Simulation summary

NiSi2 in Fm-3m, Bi migration by the vacancy mechanism, on Si's site, paired with a vacancy of Si
functional: DFT-r2SCAN
Bader charge of Bi (at the transition state): 0.38 e
magnetic moment of Bi (at the transition state): 0 μB
relaxation volume (at the transition state): 10.7 Å³
shortest Bi-Ni distance (at the transition state): 2.49 Å
shortest Bi-Si distance (at the transition state): 2.83 Å

amorphous Ni55W45 with one added Bi atom, starting positions at the largest voids, after relaxation, mean over sites
functional: DFT-r2SCAN
remark: a learned potential made the glass
Bader charge of Bi (at rest): 0.00 e
Bader volume of Bi (at rest): 18.6 Å³
magnetic moment of Bi (at rest): 0 μB
distance from Bi to its nearest atom (at rest): 2.53 Å

Re in P63/mmc, bismuth on a rhenium site at an I2-type (0001) stacking fault
functional: DFT-r2SCAN
Bader charge of Bi (on the site nearest the fault plane): 0.18 e
distance from Bi to its nearest atom (on the site nearest the fault plane): 2.883 Å
Bader charge of Bi (far from the fault): 0.11 e
distance from Bi to its nearest atom (far from the fault): 2.835 Å
relaxation volume (far from the fault): 7.5 Å³

Bi atom occupying an Ti site in amorphous Ti42Si8N50, site-averaged
functional: DFT-r2SCAN
remark: a learned potential made the glass
Bader charge of Bi: 0.73 e
Bader volume of Bi: 21.5 Å³
magnetic moment of Bi: 0 μB
distance from Bi to its nearest atom: 2.27 Å

C in Fd-3m, Bi on C's site at the intrinsic stacking fault on (111), charge 0, with its carrier, as in a heavily doped crystal
functional: DFT-r2SCAN
Bader charge of Bi (on the site nearest the fault plane): 1.54 e
distance from Bi to its nearest atom (on the site nearest the fault plane): 1.98 Å
Bader charge of Bi (far from the fault): 1.53 e
distance from Bi to its nearest atom (far from the fault): 1.96 Å
relaxation volume (far from the fault): 20.7 Å³